P_Si in ScSi(010) (Sc-terminated, site depth 2.1 Å), axes c < a < b | rev-vdW-DF2 (remark: run without spin, though it may be magnetic) | height of P above the clean surface's top atoms: -2.20 Å | displacement of P from the lattice site: 0.13 Å | distance from P to the nearest Sc: 2.63 Å | distance from P to the nearest Si: 2.64 Å | Bader charge of P: -1.64 e | largest displacement of a host atom: 0.08 Å
inward-diffusion transition state of P at the stepped Ir(211) surface, 1.4 P atoms/nm², between its most stable site on the surface and that up to 2.15 Å deep | rev-vdW-DF2 (remark: the saddle leads to a state with a displaced host atom) | height of P above the clean surface's top atoms: -1.54 Å | distance from P to the nearest Ir: 2.20 Å | Bader charge of P: 0.46 e
atomic P on the Al-terminated Al3Ti(110) surface, 1.4 P atoms/nm², most stable site | rev-vdW-DF2 | height of P above the clean surface's top atoms: 1.19 Å | distance from P to the nearest Al: 2.33 Å | distance from P to the nearest Ti: 2.48 Å | Bader charge of P: -1.59 e
atomic P on the Si-terminated IrSi(011) surface, axes b < a < c, 1.3 P atoms/nm², most stable site | rev-vdW-DF2 | height of P above the clean surface's top atoms: 0.88 Å | distance from P to the nearest Ir: 2.33 Å | distance from P to the nearest Si: 2.65 Å | Bader charge of P: 0.08 e